Calculated properties

At the r²SCAN level, tetragonal La<sub>2</sub>Au<sub>4</sub>Zn<sub>3</sub>Sn (space group No. 115) (remark: metallic, and in good metals electrons carry most of the heat) shows a Pugh's ratio B/G of 4.47, a longitudinal speed of sound of 3.39 km/s, a speed of sound (transverse waves) of 1.41 km/s, an average acoustic velocity of 1.59 km/s, a T<sub>Debye</sub> of 170 K and an amorphous limit of the lattice thermal conductivity of 0.45 W/mK.

According to r²SCAN, pyrite-type ZnSe<sub>2</sub> has a Pugh's ratio B/G of 2.19, a longitudinal speed of sound of 4.25 km/s, a speed of sound (transverse waves) of 2.26 km/s, an average acoustic velocity of 2.53 km/s, a T<sub>Debye</sub> of 273 K and an amorphous limit of the lattice thermal conductivity of 0.64 W/mK.

At the r²SCAN level, tetragonal HfV<sub>2</sub>Al<sub>4</sub> (space group No. 139) (remark: metallic, and in good metals electrons carry most of the heat) shows a Pugh's ratio B/G of 1.27, a longitudinal speed of sound of 6.64 km/s, a speed of sound (transverse waves) of 4.12 km/s, an average acoustic velocity of 4.54 km/s, a T<sub>Debye</sub> of 538 K and an amorphous limit of the lattice thermal conductivity of 1.3 W/mK.

According to r²SCAN, tetragonal Ca<sub>3</sub>MgIn<sub>12</sub> (space group No. 123) (remark: metallic, and in good metals electrons carry most of the heat) has a Pugh's ratio B/G of 2.08, a longitudinal speed of sound of 3.34 km/s, a speed of sound (transverse waves) of 1.81 km/s, an average acoustic velocity of 2.02 km/s, a T<sub>Debye</sub> of 204 K and an amorphous limit of the lattice thermal conductivity of 0.45 W/mK.

According to r²SCAN, orthorhombic Mg<sub>6</sub>RhPt<sub>5</sub> (space group No. 65) (remark: metallic, and in good metals electrons carry most of the heat) has a Pugh's ratio B/G of 2.94, a longitudinal speed of sound of 4.15 km/s, a speed of sound (transverse waves) of 2.01 km/s, an average acoustic velocity of 2.25 km/s, a T<sub>Debye</sub> of 270 K and an amorphous limit of the lattice thermal conductivity of 0.74 W/mK.

According to r²SCAN, AgVWO6 (space group P-31c) has a Pugh's ratio B/G of 2.90, a longitudinal speed of sound of 4.46 km/s, a speed of sound (transverse waves) of 2.17 km/s, an average acoustic velocity of 2.44 km/s, a T<sub>Debye</sub> of 316 K and an amorphous limit of the lattice thermal conductivity of 0.93 W/mK.

At the r²SCAN level, orthorhombic Ni<sub>5</sub>PdP<sub>2</sub> (space group No. 71) (remark: metallic, and in good metals electrons carry most of the heat) shows a Pugh's ratio B/G of 3.05, a longitudinal speed of sound of 5.82 km/s, a speed of sound (transverse waves) of 2.78 km/s, an average acoustic velocity of 3.12 km/s, a T<sub>Debye</sub> of 410 K and an amorphous limit of the lattice thermal conductivity of 1.2 W/mK.

According to r²SCAN, monoclinic CaCu<sub>2</sub>Sn<sub>2</sub> (space group No. 12) (remark: metallic, and in good metals electrons carry most of the heat) has a Pugh's ratio B/G of 2.21, a longitudinal speed of sound of 4.17 km/s, a speed of sound (transverse waves) of 2.22 km/s, an average acoustic velocity of 2.48 km/s, a T<sub>Debye</sub> of 267 K and an amorphous limit of the lattice thermal conductivity of 0.63 W/mK.